Simulation summary

Formula & Space group & Functional & Result \\
\hline
YbC6 & P63/mmc & DFT (r2SCAN) & density 5.68 g/cm³; energy above competing phases 60 meV/atom; cohesive energy 6.88 eV/atom; states at Fermi level 0.25 per eV per atom \\
tetragonal Mn3 Ru1 & P4/mmm & DFT (r2SCAN) & density 7.95 g/cm³; energy above competing phases -90 meV/atom; cohesive energy 4.15 eV/atom; states at Fermi level 0.46 per eV per atom \\
orthorhombic B1 Fe2 O12 Te4 & I2$_{1}$2$_{1}$2$_{1}$ & r²SCAN+U & formation energy -1.4 eV per atom \\
orthorhombic Ce1 Rh1 Zn1 & Pnma & DFT (PBE) & formation energy -0.7 eV per atom \\